DFT results

| Formula | Space group | Case | Functional | Result |
|---|---|---|---|---|
| Cs3NbO8 | No. 121 | - | PBE | formation energy per atom -1.42 eV atom⁻¹ |
| AlCu2Mo | No. 123 | - | PBE | mean density of states in a window of roughly ±0.2 eV centred on EF 0.293 states/eV per atom; mean Fermi velocity ⟨vF⟩ 6.335 10⁵ m/s |
| A15 AuTa3 | - | - | LDA | mean density of states in a window of roughly ±0.2 eV centred on EF 1.492 states/eV per atom |
| AuNi3Sn4 | No. 10 | - | PW91 | mean density of states in a window of roughly ±0.2 eV centred on EF 0.548 states/eV per atom |
| C4HfNbSi2 | No. 156 | - | LDA | mean density of states in a window of roughly ±0.4 eV centred on EF 0.266 states/eV per atom |
| AlAs2In | No. 164 | - | rVV10 | formation energy per atom 0.01 eV atom⁻¹ |
| AlInO3 | No. 155 | (0001)-plane biaxial strain: -0.5% | revPBE+D3(BJ) | E(ε) − E(0) 0.653 meV/atom; average of the two in-plane principal stresses (tension taken as positive) -2.036 GPa |
| AlO6Pb2Ta | No. 123 | - | rev-vdW-DF2 | volume 12.4 A^3/atom |